Computed values

crystal, space group, system, theory, remark, E_vac − EF [eV]
Nb2Pt3, "Immm, no. 71", "(001) facet, 7.1 Å thick film", rev-vdW-DF2, -, 5.62
NbW2S5Te, "Cm, no. 8", "nanosheet, 2-layer-thick film", r2SCAN+D3(BJ), doubtful, 5.35
CoVO4, "C2/m, no. 12", "(001) facet, 5.9 Å thick film", r²SCAN, -, 5.98
AuAg6Zn2, C2/m, "(110) surface, 11.4 Å film", HSE06, -, 4.06